formula, space group, system, method, remark, result
LaNiSb2, "P4/nmm, #129", "Al_Ni center, x_Al = 25%", DFT-PBEsol, -, density of states within about 0.4 eV of the Fermi level 0.548 states/eV per atom
cubic BaMoO3, -, -, PBEsol+SOC, -, density of states within about 0.4 eV of the Fermi level 0.390 states/eV per atom
Ta2Se, "P4/nmm, #129", -, rVV10, -, density of states within about 0.4 eV of the Fermi level 0.623 states/eV per atom
SrPtGa3, "C2/c, #15", "Li_Ga center (5-fold site), sublattice concentration 1/18", SG4, -, density of states within about 0.4 eV of the Fermi level 0.372 states/eV per atom
NbCoAl5, "P4/mmm, #123", "Vac_Nb[0] center, 28-atom host supercell", hybrid DFT (HSE06), -, density of states within about 0.4 eV of the Fermi level 0.283 states/eV per atom
Zr6FeSn2, "P-62m, #189", -, DFT-PBEsol, "doubtful: the average over energy may be far from the value at the Fermi level itself, and can even change the other way", density of states within about 0.4 eV of the Fermi level 1.036 states/eV per atom
MoCuAl10, "P-1, #2", "B_i[0] center, 36-atom host supercell", SG4, -, density of states within about 0.4 eV of the Fermi level 0.449 states/eV per atom
NbPt6Ga, "P4/mmm, #123", "Vac_Pt[0] center (next to 4 Ga and 8 Pt), 32-atom host supercell", r2SCAN+SOC, -, density of states within about 0.4 eV of the Fermi level 0.410 states/eV per atom
Ga4NPAs2, "Amm2, #38", "Vac_As[0] center, 32-atom host supercell", DFT-PBEsol, -, density of states within about 0.4 eV of the Fermi level 0.183 states/eV per atom
TiCu3Al2, "P6_3/mmc, #194", "Vac_Al[0] center, 48-atom host supercell", HISS, -, density of states within about 0.4 eV of the Fermi level 0.362 states/eV per atom
MgLaCuZn, "F-43m, #216", "Vac_Mg[0] center, 32-atom host supercell", rMS-RPBEl, -, density of states within about 0.4 eV of the Fermi level 0.528 states/eV per atom
Pd5ZnP, "P4/mmm, #123", -, rev-vdW-DF2, -, density of states within about 0.4 eV of the Fermi level 0.483 states/eV per atom
AgCu4F8, C2/m, "neutral F vacancy (site 2 of 3), 26-atom cell", r2SCAN+rVV10, -, density of states within about 0.4 eV of the Fermi level 0.336 states/eV per atom; spin polarisation near the Fermi level -99.91 %; net spin moment of the cell 5 μB; largest spin moment on one atom 0.641 μB
Zr5Ta3C4, "Cm, #8", -, DFT-PBEsol, -, density of states within about 0.4 eV of the Fermi level 0.557 states/eV per atom; shear modulus (Hill average) 64.33 GPa; Young's modulus (Hill average) 171.0 GPa; highest zone-centre vibration of the computed cell 668.2 cm⁻¹; Poisson's ratio (Hill average) 0.329; longitudinal speed of sound in a polycrystal 5.196 km/s
MnAl2, Fddd, "neutral Mn vacancy, 24-atom cell", HSE12, -, density of states within about 0.4 eV of the Fermi level 0.403 states/eV per atom; spin polarisation near the Fermi level -34.42 %; net spin moment of the cell 21.41 μB; largest spin moment on one atom 3.797 μB
Ba2Mg4Sn3Ge, P-4m2, "neutral Sn interstitial, 30-atom cell", r2SCAN+rVV10, -, density of states within about 0.4 eV of the Fermi level 0.224 states/eV per atom